When the removal of one surface atom as AsCl3(g) on initially clean GaAs(110) after adsorption of 13.3 Cl atoms per nm² (cell area 1.35 nm²) is calculated with RPBE//r2SCAN+rVV10 (remark: not checked against measurements; a rebuilt layer, which a real surface needn't reach; an upper bound), the lowest removal energy found among the sites, with any ligands supplied by the surface is 1.05 eV.

When the band of the antisymmetric C-H stretch of CH3 bonded to Si (18 modes per cell) on CH3-functionalized Si(111) surface with one group bonded to each top-layer Si (simulation cell of 1.2 nm²) is calculated with rev-vdW-DF2 (remark: not checked against measurements), the per-cell infrared absorption intensity for light polarized normal to the surface is 0.0 km/mol.

When the solution-phase equilibrium [Fe(H3SiO4)(H2O)5]⁺ ⇄ [Fe(H3SiO4)(OH)(H2O)4] + H⁺ (solvent: water) (ligand, in any protonation state: silicate) is calculated with LC-ωPBE-D3(BJ)/SMD//B3LYP-D4 with no outer waters and a literature proton hydration energy (remark: the same calculation in ωB97M-V/SMD missed its lab check; the method's mean absolute error on like measurements is 4.1 log units), the acidity constant pK_a at 25 °C is 13.0.

We ran ωB97M-V/SMD//B3LYP-D4 with no outer waters on aqueous [BaF(OH)(H2O)4] (roughly pentagonal pyramidal, singlet) and found that its Ba IAO atomic charge is 1.88 e, its F ligand charge (IAO) is -0.97 e, its average IAO charge per water ligand is -0.05 e, its net IAO charge on coordinated hydroxide is -0.72 e and its most positive IAO partial charge among the hydrogen atoms is 0.426 e.

When an O atom (bonded to 1 In, 1 Ga and 2 Zn; 2.54 Å from the defect) at an O vacancy with one H 3.9 Å away (charge +1; as H on metal; the missing O was bonded to 1 In and 3 Zn; the metals nearest to the vacant site are Zn at 2.0 Å, Zn at 2.1 Å, Zn at 2.4 Å, In at 2.5 Å and In at 3.0 Å) in amorphous InGaZnO_x (In/Ga/Zn molar ratio 3/1/1) is calculated with DFT (r2SCAN) (remark: such values missed their lab check; a learned potential made the glass), the C_Q(¹⁷O) is -3.00 MHz and the EFG tensor asymmetry is 0.81.

When CH2CH(a) → CH2(a) + CH(a), RuAl(110), Al/Ru termination is calculated with harmonic transition-state theory on rev-vdW-DF2 (remark: this method missed its lab check on barriers), the log10 of the forward rate constant in s⁻¹ at 200 °C is 3.0, the log10 of the forward rate constant in s⁻¹ at 300 °C is 4.8, the log10 of the forward rate constant in s⁻¹ at 400 °C is 6.1 and the common logarithm of the rate constant of the back reaction in s⁻¹ per site, at 300 °C and unit coverages is 1.8.

We ran RPBE//r2SCAN+rVV10 on the etch step HCl(g) → Cl (on 1 Zr) + H (on 1 O) (HCl splitting its H-Cl bond, starting over Zr and O) on fluorinated monoclinic ZrO2(001), with 7.5 bridging F per nm² (in-plane cell area of 1.07 nm²) (remark: not checked against measurements) and found that its E_ads = E(surface + reactant) − E(surface) − E(reactant) is -0.05 eV and its product energy minus the sum of the isolated reactant energies is -0.47 eV.

When aqueous Si–N bond cleavage in Si(NH2)F2-N(SiH3)2 (Si3N4 cluster model) by H2O with the assistance of H3PO4 (associative pathway, 3 additional explicit waters, etchant concentration 1 mol/L) is calculated with r2SCAN-D4/SMD//B3LYP-D4 (remark: this method missed its lab check), the ΔG of TS1 for Si-O bond formation at 25 °C with respect to the separate reactants is 32.0 kJ mol⁻¹.

We ran LAK on r2SCAN geometries on niobium-doped GeO2 in the rutile (P42/mnm) structure (Nb on 4.17% of Ge sites, 1.5×10²¹ Nb atoms per cm³) (periodic charge-neutral doping, pristine r2SCAN lattice constants, SOC not included) (remark: not checked against measurements) and found that its calculated mean position of the majority-spin Nb d level in the band gap with respect to the valence band top is 2.37 eV, its calculated bottom of the Nb d level in the majority-spin channel within the bandgap, relative to the valence band maximum is 2.37 eV, its calculated top of the spin-majority Nb d states within the gap relative to the valence band maximum is 2.38 eV, its occupancy of the majority-spin in-gap Nb d level is 100 % and its Nb contribution to the Nb d level within the band gap, majority-spin channel is 81 %.

We ran PW6B95-D3(BJ)//ωB97X-D3(BJ) on the gas-phase protolysis Ir(EtCp)(CO)2 + HI → IrI(CO)2 + EtCpH (EtCpH: 1-ethylcyclopentadiene) (remark: the same calculation in ωB97M-V missed its lab check on activation energies) and found that its activation enthalpy at 298 K relative to the separated reactants on the singlet surface is 87.7 kJ mol⁻¹.

When an O atom (bonded to 4 In; 2.99 Å from the defect) at interstitial H (charge +1; as a hydroxyl; nearest metals Zn at 2.5 Å, Zn at 2.5 Å, Zn at 2.6 Å, In at 2.7 Å and In at 3.2 Å) in amorphous In-Ga-Zn oxide (In:Ga:Zn = 2:1:3) is calculated with HSE06 on r2SCAN geometries (remark: such values missed their lab check; a learned potential made the glass; includes a lasting rearrangement of the glass), the C_Q(¹⁷O) is 2.79 MHz.

We ran HSE06 on r2SCAN geometries on an O atom (bonded to 4 In at 2.10 to 2.28 Å) in amorphous form of In2O3 (melt-quench model no. 6, without defects) (remark: such values missed their lab check; a learned potential made the glass) and found that its C_Q(¹⁷O) is -2.59 MHz.

When an O atom (bonded to 4 Zn; 3.01 Å from the defect) at an O vacancy with one H 2.3 Å away (charge -1; as H on metal; the missing O was bonded to 1 Ga and 3 Zn; the metals nearest to the vacant site are Ga at 1.5 Å, Zn at 1.7 Å, Zn at 1.7 Å, Zn at 2.6 Å and In at 3.4 Å) in amorphous InGaZnO_x (In/Ga/Zn molar ratio 1/3/6) is calculated with LAK on r2SCAN geometries (remark: such values missed their lab check; a learned potential made the glass; metals trap two of the electrons, and in HSE06 such forms are almost never as stable as charge +1), the C_Q(¹⁷O) is -1.41 MHz.

When a surface Co atom (bonded to 2 H and 9 Co; 0.1 Å above the adsorbate-free surface's top heavy atom) beside the adsorbed product of the step H2 → H* + H* (H2 dissociates at a bond to H) on clean Co(0001) (areal coverage of 1.19 per square nanometer) is calculated with r2SCAN ΔSCF on r2SCAN+rVV10 geometries (remark: its calibration, in a metal, may not carry over; the product may have lower forms; about the mean of a spin-split line), the Co 2p3/2 core-level binding energy relative to EF (calibrated against one experimental peak) is 778.37 eV.

We ran rev-vdW-DF2 on the band of the O-H stretch of hydrogen-bonded OH bonded to two Hf (the 3rd highest in wavenumber of 3 such; one mode per cell) at the reacting site before the step O-H* + (O)2HfCl2* → (O)3HfCl* + HCl (earlier: HfCl4 binds at O-H and loses Cl as HCl, then the grafted group loses Cl as HCl to another O-H; one surface proton had also moved) on hydroxyl-covered monoclinic HfO2(001) with 7.6 bridged OH groups per nm² (simulation cell of 1.1 nm²) (remark: not checked against measurements) and found that its per-cell infrared absorption intensity for light polarized normal to the surface is 1.2 km/mol.

We ran PBE0-D3(BJ)/SMD//B3LYP-D4 on cleavage of the Si–O bond in SiH3-OH by OH⁻ in aqueous solution (associative pathway, 3 additional explicit waters, etchant concentration 1 mol/L) (remark: this method missed its lab check) and found that its G(reactant complex) − G(separated reactants) at 25 °C is -11.8 kJ mol⁻¹, its ΔG of TS1 for Si-O bond formation at 25 °C with respect to the separate reactants is 41.0 kJ mol⁻¹, its free energy ΔG of the reaction intermediate referenced to infinitely separated reactants (adduct, 25 °C) is 13.9 kJ mol⁻¹, its Gibbs energy at 25 °C of the second transition state, where the silicon–oxygen bond breaks, referenced to infinitely separated reactants is 41.2 kJ mol⁻¹ and its Gibbs free energy change from the separated reactants to the product complex at 25 °C is -15.9 kJ mol⁻¹.

We ran DFT (r2SCAN) on a substitutional chlorine impurity (Cl_O) in amorphous InGaZnO4 (remark: a learned potential made the glass; not checked against measurements; a lower hop is often missed; one hop doesn't show how mobile it is) and found that its standard deviation over sites of the lowest single-hop barrier for Cl migration, charge +1 is 0.90 eV.

We ran PBE0-D3(BJ)/SMD//B3LYP-D4 with 12 explicit outer waters on the aqueous ligand substitution [CrO2(OH)2] + C2H4O2 → [CrO3(C2H4O2)] + H2O (ligand, in any protonation state: acetate) (remark: not checked against measurements, and ωB97M-V/SMD's mean absolute error on binding constants is 2.5 log units; a species often fell apart among outer waters; a species may have a lower form) and found that its decadic logarithm of Keq at 25 °C is -9.5.

We ran DFT (r2SCAN) on an O atom (bonded to 2 In and 1 Zn at 1.90 to 2.07 Å) in amorphous In-Zn oxide (In:Zn = 2:1) (defect-free, quenched sample 5) (remark: such values missed their lab check; a learned potential made the glass) and found that its C_Q(¹⁷O) is 5.67 MHz and its EFG tensor asymmetry is 0.48.

When a surface Al atom (bonded to 4 O, and to N of the adsorbate; 1.7 Å below the adsorbate-free surface's top heavy atom) beside intact adsorbed Mo(NtBu)2(NMe2)2 on OH-terminated amorphous Al2O3 (7.2 OH nm⁻²) (areal coverage of 0.45 per square nanometer) is calculated with PBEsol ΔSCF on r2SCAN+rVV10 geometries (remark: its lab check passed, but had no case like this; one small patch, and a learned potential made the glass; the surface is metastable, as it has a lower form; its calibration, in a metal, may not carry over; at best metastable, as a reacted form is lower; a bond of the surface opens), the BE(Al 2p3/2) relative to E_vac of the surface prior to adsorption (single-line experimental calibration) is 79.28 eV.

We ran DFT (LDA) on rock salt ZnO with Li on 16.7% of the cation sites and Sc on 16.7% of the cation sites (stress-free, one quasi-random Zn32Li8Sc8O48 cell) (remark: not checked against measurements) and found that its a-axis length is 4.221 angstrom.

When the water-solvated [CeCl2(OH)(H2O)5] complex (dodecahedral, doublet) is calculated with ωB97M-V/SMD//B3LYP-D4 with 12 explicit outer waters, the combined IAO charge of all outer-sphere H2O molecules is -0.04 e.

We ran DD-PBE0 on one F atom replacing one O atom in amorphous In-Ga-Zn oxide (In:Ga:Zn atomic ratio 2:2:1) (on a threefold O site with In neighbors at 2.05, 2.07 and 2.14 Å in the pristine host, Fermi energy at the conduction band edge, with respect to ½F2 and ½O2) (remark: a learned potential made the glass; not checked against measurements; one site in one model) and found that its energy required to form the defect in charge state +1 is -0.76 eV.

We ran DFT (LDA) on polar o-Hf0.5Zr0.5O2 with 6.25% of the cations replaced by Lu and 1.56% of the O sites left vacant as compensation ((111) film, 0% biaxial strain, Hf15Zr15Lu2O63 SQS cell, homogeneous polarization switching via the tetragonal phase) (remark: not checked against measurements) and found that its relative energy of the reversed state (initial state = 0, dopants not redistributed) is 9.6 meV per formula unit and its Ps along c (ΔP/2) is 51.9 μC/cm².

When the reaction S-H* + SiH3(NiPr2) → S-SiH3* + HNiPr2 (first ligand exchange) on zinc-blende ZnS(110) at full H2S coverage (one per top Zn), one third dissociatively adsorbed as SH and H (surface supercell of 1.22 nm²) is calculated with r2SCAN+rVV10 (remark: the reference surface relaxed to a lower form), the zero-point energy correction to the activation energy from the adsorbed state is -0.01 eV, the zero-point correction to ETS, with the separated reactants as the zero of energy is -0.01 eV, the zero-point energy correction to the adsorption energy before reaction is 0.00 eV and the zero-point energy correction to the reaction energy from the separated reactants to the separated products is 0.10 eV.

We ran r2SCAN+rVV10 on rev-vdW-DF2 geometries on an ordered monolayer of the phosphonic acid C4H11O3P (R-PO(OH)2 → RPO3* + H2, R = butyl) on clean Al(111) (grafting density 3.63 molecules/nm², 1 per simulation cell) (remark: not checked against measurements) and found that its Φ_bare is 4.17 eV.

When the magnesium–carbon complex (MgSi–CSi) in 4H-SiC (4H polytype, charge -1, spin 1/2, on the quasi-cubic site of Si and the quasi-cubic site of Si, about C1 symmetry, nucleus: C with 1 C at 1.57 Å, 2 Si at 1.92 to 1.93 Å and 1 Mg at 2.26 Å, with the most spin) is calculated with r2SCAN on HSE06 geometries (remark: in a test radical the isotropic part was over 25% off the all-electron value), the ¹³C isotropic hyperfine parameter a_iso is 117 MHz and the b(¹³C) (where A∥ = a + 2b) is 58.7 MHz.

When an O atom (bonded to 1 Ga and 2 Zn; 3.25 Å from the defect) at an O vacancy (charge +2; the missing O was bonded to 3 Ga; nearest metals Ga at 1.8 Å, Ga at 1.8 Å, Ga at 2.3 Å, Zn at 3.3 Å and Zn at 3.4 Å) in amorphous GaZnO_x (Ga/Zn = 1/1) is calculated with HSE06 on r2SCAN geometries (remark: such values missed their lab check; a learned potential made the glass; includes a lasting rearrangement of the glass), the C_Q(¹⁷O) is 5.59 MHz.

When Rh on Si's site in Ni3Si in Pm-3m is calculated with PBEsol on r2SCAN geometries (remark: not checked against measurements), the Rh impurity formation energy, referenced to bulk Rh and bulk Si is 3.30 eV.

We ran DD-PBE0 on r2SCAN geometries on a single interstitial Zn atom in a-SrTiO3 (charge state q = +2, arithmetic mean over cells) (remark: not checked against measurements; a learned potential made the glass) and found that its ΔE‡ for 10 Å migration from the lowest-energy site is 1.81 eV.

When an O atom (bonded to 2 In and 2 Ga; to 1 In and 2 Ga without the defect; 3.91 Å from the defect) at an O vacancy holding one H (charge -1; as H on metal; the missing O was bonded to 1 In and 2 Ga; nearest metals Ga at 2.0 Å, Ga at 2.2 Å, In at 2.3 Å, In at 2.8 Å and In at 3.5 Å) in amorphous InGaO_x (In/Ga = 1/1) is calculated with LAK on r2SCAN geometries (remark: such values missed their lab check; a learned potential made the glass; metals trap two of the electrons, and in HSE06 such forms are almost never as stable as charge +1; includes a lasting rearrangement of the glass), the C_Q(¹⁷O) is 2.98 MHz.

When the sulfur–vacancy pair (VGe–SGe) in Ge-I (at the measured lattice, charge -1, spin 1/2, about Cs symmetry, nucleus: S with 3 Ge at 2.41 Å, part of the defect, 3.84 Å from the atom with the most spin) is calculated with PBEsol on HSE06 geometries (remark: probably depends on the cell's size; sensitive to the k-mesh), the quadrupole coupling constant (QCC) eQV_zz/h for sulfur-33 is 23.2 MHz and the net unpaired spin inside the atomic Voronoi polyhedron is 0.006 electrons.